amorphous InGaZnO4, In atom (bonded to 5 O; to 4 O without the defect; 3.04 Å from the defect) at an O vacancy (charge +2; the missing O was bonded to 2 In and 1 Ga; nearest metals In at 2.3 Å, Ga at 2.9 Å, In at 3.0 Å, Ga at 3.7 Å and Ga at 3.8 Å) by r²SCAN (remark: such values missed their lab check, which had only other elements; a learned potential made the glass) -> quadrupole coupling constant C_Q of ¹¹⁵In 250 MHz, EFG asymmetry parameter η 0.51